Calculated properties

Within HSE06, CdZn2Sb3 (P21/c) is found to have a calculated least direct gap of 0.72 eV.